Simulation summary

We ran hybrid DFT (HSE06) on the Ga–C complex (Ga_Si–C_Si) in 4H-SiC (4H polytype, charge 0, spin 1/2, on the hexagonal site of Si and the quasi-cubic site of Si, about Cs symmetry, nucleus: C with 4 C at 1.59 to 1.68 Å, part of the defect, 1.59 Å from the atom with the most spin) and found that its carbon-13 contact hyperfine coupling is -17.6 MHz, its anisotropic ¹³C HFC A_aniso (A∥ = A_iso + 2A_aniso) is 0.92 MHz, its ∫(ρ↑ − ρ↓) dV over the atom's Voronoi cell is -0.004 electrons, its PAW-sphere s spin population of the atom is -0.003 electrons and its local p-channel spin population (PAW-sphere projection) is -0.007 electrons.
When substitutional Pd (Pd_C) in cubic diamond (C) (charge 0, spin 1, about C3v symmetry, nucleus: C with 4 C at 1.48 to 1.56 Å, 2.59 Å from the atom with the most spin, mean of 6 alike) is calculated with hybrid DFT (HSE06), the carbon-13 contact hyperfine coupling is -5.35 MHz, the anisotropic ¹³C HFC A_aniso (A∥ = A_iso + 2A_aniso) is 0.65 MHz, the ∫(ρ↑ − ρ↓) dV over the atom's Voronoi cell is 0.009 electrons, the PAW-sphere s spin population of the atom is -0.002 electrons and the local p-channel spin population (PAW-sphere projection) is -0.008 electrons.